DFT results

## In6P3AsSb2 (space group Pm), neutral indium vacancy (V_In) (site 4 of 6), 24-atom supercell, referenced to the pure elements
HSE06 hybrid DFT results
remark: doubtful: it includes the strain energy of another functional's geometry
E_form: 3.90 eV

## InGa4BP6 (space group P1)
r2SCAN meta-GGA results
a-axis lattice constant: 3.806 Å
lattice parameter b: 6.619 Å
unit-cell edge length c: 10.10 Å

## Nb6NiCu (space group I4/mmm), (100) surface plane, 6.9-Å-thick slab
DFT (PBEsol) results
DOS within ~0.2 eV of E_F: 1.172 states/eV per atom

## B20 TcSi, neutral silicon antisite on the technetium site (Si_Tc), 32-atom host supercell
r2SCAN meta-GGA results
average outward breathing displacement of the defect's nearest neighbours: 0.004 Å
maximum host-atom displacement: 0.181 Å

## PtN2 (space group Pa-3), Sb substituting for Pt, 1 in 16
DFT (PBEsol) results
substitutional energy: 2.43 eV

## USb2O6 (space group C2/m), 2D sheet, 2-layer slab
r2SCAN+D3(BJ) results
cleavage energy E_cl: 0.57 J/m2

## Hf6Zr2CN7 (space group Pmmm), neutral hafnium vacancy (V_Hf) (site 1 of 4), 32-atom host supercell
TM results
DOS within ~0.4 eV of E_F: 0.250 states/eV per atom

## Nb5Mo4Al (space group P4/mmm)
DFT (PBEsol) results
DOS within ~0.4 eV of E_F: 0.677 states/eV per atom